Simulation summary

α-cristobalite SiO2(101) with 4.9 single silanols per nm², reaction Zr-O-H* + InMe3 → Zr-O-InMe2* + CH4 (next cycle's ligand exchange; following O-H* + ZrCl4 → O-ZrCl3* + HCl and then O-ZrCl3* + H2O → O-ZrCl2(OH)* + HCl and then O-ZrCl2(OH)* + H2O → O-ZrCl(OH)2* + HCl and then O-ZrCl(OH)2* + H2O → O-Zr(OH)3* + HCl; the grafted Zr is bonded to one O and one OH of the surface), 1.63 nm² cell; RPBE//r²SCAN+rVV10 (remark: r2SCAN+rVV10 missed its lab check on barriers); energy barrier relative to the adsorbed reactants 0.64 eV; transition-state energy relative to the separated reactants 0.80 eV; overall barrier Eb (biggest climb from any state to a downstream state, up to and including desorption) 0.80 eV